Calculated properties

r2SCAN+rVV10 gives a-Sb38Ge24Se38 (remark: a learned potential made the glass; this method failed its lab check; its conductivities tend to be low) an AF thermal conductivity at 600 K of 0.162 W/(m·K). r2SCAN+rVV10 gives a-Al0.59Hf0.26Si0.15O0.999N0.47 (remark: a learned potential made the glass; this method failed its lab check; its conductivities tend to be low) an AF thermal conductivity at 100 K of 0.367 W/(m·K), an AF thermal conductivity at 150 K of 0.569 W/(m·K), an AF thermal conductivity at 200 K of 0.731 W/(m·K), an AF thermal conductivity at 250 K of 0.854 W/(m·K), an AF thermal conductivity at 400 K of 1.07 W/(m·K) and an AF thermal conductivity at 500 K of 1.14 W/(m·K).